Simulation summary

Calculations on sodium replacing aluminum in 2H-aluminium nitride (charge 0, spin 1, about Cs symmetry, nucleus: N with 3 Al at 1.88 to 1.91 Å and 1 Na at 2.21 Å, with the most spin, mean of 2 alike) with HSE06 hybrid DFT yield an isotropic ¹⁴N hyperfine coupling a of 10.1 MHz, an axial ¹⁴N hyperfine coupling b (A∥ = a + 2b) of 17.9 MHz, a quadrupole coupling eQVzz/h of ¹⁴N of 5.34 MHz, a field-gradient asymmetry η of 0.03, a net spin on the atom (in its Voronoi cell) of 0.761 electrons and a net s spin on the atom (in its PAW sphere) of 0.017 electrons.